## AlB$_2$N$_3$ (R32), at 0.5 GPa
rVV10 results
volume strain ε$_V$: -1.629 %